Formula, Space group, Functional, Remark, "Energy of mixing ΔE_mix (reference states: MnCoZn2 and MnCuZn2, both in space group Pmmm) [meV/atom]"
Mn2CoCuZn4, Pmmm, DFT (PBEsol), doubtful: the cell and its end members may not have kept one structure, 12.52